Q: What does DFT (r2SCAN) give for hexagonal La2RhPtP2 in P-6m2 (remark: metallic, and in good metals electrons carry most of the heat)?
A: The electronic thermal conductivity LσT at room temperature (Wiedemann–Franz) is 21 W m-1 K-1, the B/G is 2.78, the longitudinal speed of sound is 4.63 km s⁻¹, the transverse sound velocity is 2.28 km s⁻¹, the average sound velocity is 2.57 km s⁻¹, the TD is 277 K and the κph,min is 0.67 W m-1 K-1.

Q: What does DFT (r2SCAN) give for orthorhombic Sr2LaPd in Cmcm?
A: The density of states at the Fermi level is 0.79 per eV per atom.